* (101) surface of α-cristobalite SiO₂ with 4.9 Q³ silanols/nm², band of the Si-O stretch of OH bonded to Hf and Si (one mode per cell) at the reacting site after the step O-H* + HfI4 → O-HfI3* + HI, simulation cell of 1.6 nm²: r2SCAN+rVV10 (remark: such values missed their lab check in r2SCAN+rVV10; the product may have lower forms; less sure, as it couples to atoms that were held) harmonic frequency ω 817 1/cm, harmonic band position after H → D exchange 803 1/cm